Simulation summary

With DFT (r2SCAN), we obtain for BaCaH4 [Pmn21, orthorhombic] a volume of 15.2 Å³/atom.